{"compound": "the reaction CCHCCHCC* → CCHCC* + CHC* on Ru(10-15)", "method": "harmonic transition-state theory on RPBE//rev-vdW-DF2", "log10 of the forward rate constant in s⁻¹ at 200 °C": 3.5, "log10 of the forward rate constant in s⁻¹ at 300 °C": 5.2, "log10 of the forward rate constant in s⁻¹ at 400 °C": 6.4, "log10(k_rev/s⁻¹) at 300 °C, per site at unit coverages": -0.9}
{"compound": "the reaction cyclo[CH2CH2CH2CHCH]* → cyclo[CH2CH2CHCHCH]* + H* on Mo(321)", "method": "harmonic transition-state theory on r²SCAN+rVV10//rev-vdW-DF2", "remark": "the same calculation in rev-vdW-DF2 missed its lab check on barriers", "log10 of the forward rate constant in s⁻¹ at 200 °C": 11.8, "log10 of the forward rate constant in s⁻¹ at 300 °C": 11.9, "log10 of the forward rate constant in s⁻¹ at 400 °C": 11.9, "log10(k_rev/s⁻¹) at 300 °C, per site at unit coverages": 4.7, "log₁₀ of the surface reaction probability per collision from the gas phase at 300 °C": 0.0}